DFT results

formula, system, functional, remark, result
"HfO2 (amorphous, 6.7 surface F per nm²)", "methoxo(methyl)bis(methylcyclopentadienyl)hafnium adsorbed, 1.19 nm² cell", transition-state theory on r2SCAN+rVV10, not checked against measurements; one patch of a glass that a learned potential made; the slab has a lower form, "activation energy for molecular desorption from the Arrhenius equation at 250 °C 1.87 eV; lg(A/s⁻¹) for desorption of the undissociated molecule, T = 250 °C 20.6; 150 °C rate constant for desorption as the intact molecule, as log10(k/s⁻¹) -1.7; 250 °C rate constant for desorption as the intact molecule, as log10(k/s⁻¹) 2.6; 350 °C rate constant for desorption as the intact molecule, as log10(k/s⁻¹) 5.4; 450 °C rate constant for desorption as the intact molecule, as log10(k/s⁻¹) 7.5"
"W (110), bare", "HfCl4 adsorbed on a full inhibitor layer of pyridine (bound by pyridine → C5H4N* + ½ H2; 4.7 per nm²), 1.48 nm² cell", r2SCAN+rVV10, "not checked against measurements; the inhibitors move aside, over an unknown barrier", "adsorption energy for molecular (undissociated) adsorption, negative if favorable -1.07 eV"
clean TiN(100) surface, "reaction [C4H9S]* + TiI4 → I* + [C4H9S]TiI3* at a full inhibitor layer of butanethiol (bound by BuSH → C4H9S* + ½ H2; 5.6 per nm²), less one molecule per cell,, 1.78 nm² cell", rev-vdW-DF2//r2SCAN+rVV10, "not checked against measurements; the reference layer relaxed to a lower form; the top is only an upper limit; the top may be a constrained point on the way into the layer; the top of the way in, as none of the reaction's own was located", energy of the transition state with respect to the separated reactants 2.14 eV
"Ru (0001), bare", "reaction [C8H19O3P]* + Ru(tmm)(CO)3 → [C8H19O3P]Ru(tmm)(CO)2* + CO (Ru(tmm)(CO)3 = tricarbonyl(trimethylenemethane)ruthenium) at a full inhibitor layer of octylphosphonic acid (bound by OctPO3H2 → PC8H18O3* + ½ H2; 5.7 per nm²), 1.57 nm² cell, gas at 10 Pa", transition-state theory on rev-vdW-DF2//r2SCAN+rVV10, "not checked against measurements; a structure isn't fully relaxed; an inhibitor lifts off the surface, over an unknown barrier; from a constrained structure, not a true saddle; with estimated vibrations", Arrhenius activation energy referenced to the adsorbed state at 250 °C 3.53 eV; decadic logarithm of the rate coefficient in s⁻¹ for reaction out of the adsorbed state at 250 °C -21.5; log10 of the reactive sticking probability at 250 °C -37.3
amorphous SiO2 with 4.1 OH per nm², "reaction O-H* + HfCl4 → O-HfCl3* + HCl at a full inhibitor layer of (dimethylamino)dimethyl(octyl)silane (bound by SiMe2(nOct)(NMe2) + H* → SiC10H23* + C2H7N; 2.8 per nm²), less one molecule per cell,, 1.45 nm² cell", r2SCAN+rVV10, an unconfirmed saddle; one patch of a glass that a learned potential made; the reference layer relaxed to a lower form; the slab has a lower form, r‡(H–Cl) for the reacting atoms 1.37 Å; r‡(Hf–O) for the reacting atoms 2.02 Å; r‡(O–H) for the reacting atoms 1.57 Å; r‡(Hf–Cl) for the reacting atoms 2.89 Å